Simulation summary

* CNNbZr (space group R3m, No. 160), at a pressure of 10 GPa: MACE-MPA-0 (machine-learned potential) volume per atom 11.4 A^3/atom